DFT results

ordered Sr0.5Ca1.5AuP [Cm] / HSE / D_calc: 4.791 g cm⁻³ / average nearest-neighbor distance: 2.940 Å / unit-cell parameter a: 14.73 Å / lattice parameter b: 4.278 Å / length of lattice vector c: 7.416 Å / β (conventional cell): 100.0 °